Computed values

Crystal & Symmetry & System & Functional & Remark & Defect formation energy [eV] \\
\hline
MoAlB MAB phase & Cmcm & neutral Mo vacancy, 30-atom cell, from the pure elements & rSCAN & doubtful: it includes the strain energy of another functional's geometry & 2.84 \\
Sn4S5TeSe2 & Cm & neutral S vacancy (site 4 of 4), 24-atom cell, from the pure elements & r2SCAN+D3(BJ)-ATM & doubtful: it includes the strain energy of another functional's geometry & 1.78 \\
Cu$_3$Zn & P-6m2, No. 187 & neutral Zn vacancy, Zn-rich case, periodic cell with 36 atoms & optB88-vdW & doubtful: it includes the strain energy of another functional's geometry & 0.92 \\
ordered W$_{0.5}$Mo$_{0.5}$S$_{1.5}$Te$_{0.5}$ & P3m1, No. 156 & neutral W vacancy, 24-atom cell, chemical potentials of the pure elements & PET-OMat-S (machine-learned potential) & doubtful: it includes the strain energy of another functional's geometry & 2.85 \\
TiPtSe$_4$ & P-3m1, No. 164 & neutral Pt vacancy, 24-atom cell, chemical potentials of the pure elements & PBE+D3(BJ) & - & 3.12 \\
BaEuSi$_4$ & P-3m1, No. 164 & neutral H in an interstitial position, 24-atom cell, chemical potentials of the pure elements & PBE & - & 0.12 \\
Sb$_2$Se$_2$Te & R3m, No. 160 & neutral Te vacancy, 35-atom supercell at +3% equibiaxial strain parallel to (0001), pure elements as reservoirs & PBE+D3(BJ) & doubtful & 1.66 \\
NaH & I4/mmm, No. 139 & neutral native H interstitial, +0.5% biaxial (001) strain, 32-atom supercell, H-rich conditions & PBEsol & - & 1.83 \\
GaAl$_3$N$_3$P & P3m1, No. 156 & neutral antisite P on the Al sublattice (next to 1 N), 32-atom cell, chemical potentials of the pure elements & PBE & doubtful: a reported test of magnetic order or of stability may not show what is said of it & 0.58 \\
AgPb & Pm-3m, No. 221 & neutral Ag vacancy, Ag-rich case, periodic cell with 32 atoms & LDA & doubtful: it includes the strain energy of another functional's geometry & 0.21 \\
ordered Hg$_{0.5}$Zn$_{0.5}$S$_{0.5}$Se$_{0.5}$ & R3m, No. 160 & neutral Zn vacancy (next to 4 S), 48-atom cell, chemical potentials of the pure elements & PBEsol & - & 3.10 \\
Nb2RuPt & P4/mmm & neutral Nb-on-Pt antisite, 32-atom cell, from the pure elements & r2SCAN & - & 1.04 \\
ZrNbF$_6$ & Fm-3m, No. 225 & neutral Nb vacancy, 32-atom cell, chemical potentials of the pure elements & PBE & - & -2.39 \\
GeSi$_4$C & P3m1, No. 156 & neutral Si vacancy (site 3 of 4), 24-atom cell, chemical potentials of the pure elements & PBE & doubtful: it includes the strain energy of another functional's geometry & 2.23 \\
Ru$_5$Pt & P-6m2, No. 187 & neutral Ru vacancy (site 2 of 3), +1.5% biaxial (0001) strain, 24-atom supercell, Ru-rich conditions & PET-OMat-S (machine-learned potential) & - & 3.02 \\
HfSSe & P21/m & neutral Se-on-S antisite, 24-atom cell, from the pure elements & r2SCAN+D3(BJ) & - & 0.50 \\
GaAlP2 & P-4m2 & neutral P-on-Al antisite, 32-atom cell, from the pure elements & PBE & - & 3.13 \\
ordered Sn$_{0.1}$Si$_{0.4}$Ge$_{0.5}$ & R3m, No. 160 & neutral Ge vacancy (site 4 of 5), 30-atom cell, chemical potentials of the pure elements & r2SCAN & doubtful: it includes the strain energy of another functional's geometry & 2.98 \\
zincblende InSb & F-43m, No. 216 & neutral antisite In on the Sb sublattice, Sb-rich case, periodic cell with 32 atoms & PBEsol & doubtful & 1.22 \\
Ca$_2$NF & R-3m, No. 166 & neutral Ca vacancy, 28-atom cell, chemical potentials of the pure elements & SevenNet-0 (machine-learned potential) & - & 4.12 \\
zincblende SiC & - & neutral C vacancy, Si-rich case, periodic cell with 54 atoms & revPBE & doubtful: it includes the strain energy of another functional's geometry & 3.95 \\
NiGa$_2$S$_4$ & - & neutral Ga vacancy in a sheet, 28-atom cell, chemical potentials of the pure elements & MACE-MPA-0 (machine-learned potential) & - & 2.36 \\
PtSn$_4$ & C2/c, No. 15 & neutral Sn vacancy, Sn-rich case, periodic cell with 30 atoms & PBEsol & - & 1.20 \\
CuAl$_2$ & Cmmm, No. 65 & neutral Cu vacancy, Cu-rich case, periodic cell with 36 atoms & PET-OMat-S (machine-learned potential) & - & 0.57 \\
Si$_3$Ge$_2$Sn & P3m1, No. 156 & neutral antisite Si on the Sn sublattice, 24-atom cell, chemical potentials of the pure elements & PET-MAD-S 1.6 (machine-learned potential) & - & -0.38 \\
ordered W$_{0.75}$Mo$_{0.25}$S$_2$ & Pmm2, No. 25 & neutral W vacancy (site 2 of 3), 24-atom cell, chemical potentials of the pure elements & PBE+D3(BJ) & - & 6.44 \\
ordered Sc$_{0.5}$In$_{0.5}$N & P4/mmm, No. 123 & neutral antisite N on the In sublattice, 32-atom cell, chemical potentials of the pure elements & PBEsol & - & 4.12 \\
InAlN2 & P3m1 & neutral N vacancy (next to 3 Al and 1 In), 36-atom cell, from the pure elements & PBEsol & - & 3.88 \\
ordered CdSe$_{0.5}$Te$_{0.5}$ & R3m, No. 160 & neutral antisite Se on the Te sublattice, -1.2% biaxial strain in the (0001) plane (cubic {111}), 28-atom supercell, referenced to the pure elements & PBE+D3 & doubtful: it includes the strain energy of another functional's geometry & -0.36 \\
CuPt-ordered GaP$_{0.5}$As$_{0.5}$ & - & neutral antisite P on the Ga sublattice (next to 1 As and 3 P), 28-atom cell, chemical potentials of the pure elements & PBE & - & 2.54 \\
TaC & I4/mmm, No. 139 & neutral Ta vacancy, -1.6% biaxial (001) strain, 32-atom supercell, C-rich conditions & r2SCAN & doubtful: it includes the strain energy of another functional's geometry & 2.27 \\
MgAl$_2$TiO$_6$ & P-3m1, No. 164 & neutral Mg vacancy, 40-atom cell, chemical potentials of the pure elements & PBEsol & - & 9.53 \\